Simulation summary

## Ba3Al2Ge4 (space group C2/m)
DFT (PBEsol) results
average volume per atom: 26.4 Å³/atom

## In₂O₃ (space group Pbcn)
DFT (LDA) results
remark: doubtful: it includes the strain energy of another functional's geometry
heat of formation: -1.79 eV atom⁻¹
experiment: In2O3 (Ia-3): formation enthalpy = -221.3 kcal/mol (298 K)

## LaNiO3 (space group R-3c), V substituting for Ni, 12.5% V
DFT (PBEsol) results
remark: doubtful
density of states within about 0.4 eV of the Fermi energy: 0.317 states/eV per atom

## Ge₂W (space group I4/mmm), Ni_Ge, 25% Ni
optB86b-vdW results
density of states within about 0.4 eV of the Fermi energy: 0.860 states/eV per atom

## (010) AsBi₃Te₃ surface (space group P2₁/m), 10.8 Å film
hybrid DFT (HSE06) results
remark: doubtful: it includes the strain energy of another functional's geometry
E_surf: 0.38 J m⁻²

## Rb2Sb2SSe3 (space group P1), Bi substituting for Se (site 2 of 3), 1 in 12
DFT (LDA) results
remark: doubtful: it includes the strain energy of another functional's geometry
energy of substitution: 2.14 eV

## C₈Ta₅Ti₃ (space group C222), W_Ti (site 2 of 2), 1 in 6
MACE-MPA-0 (machine-learned potential) results
energy of substitution: 2.06 eV

## Cl₄W (space group C2/m), Te_Cl (site 1 of 3), 1 in 24
r2SCAN+rVV10 results
cell spin magnetic moment: 1 Bohr magnetons
largest on-site spin moment: 0.265 Bohr magnetons